First-principles data

Crystal & Symmetry & Theory & Remark & Mixing energy relative to BaTiO3 and BaSnO3 in the R3m structure [meV per atom] \\
\hline
Ba2TiSnO6 & Fm-3m, cubic & HSE & doubtful: it includes the strain energy of another functional's geometry & -3.434 \\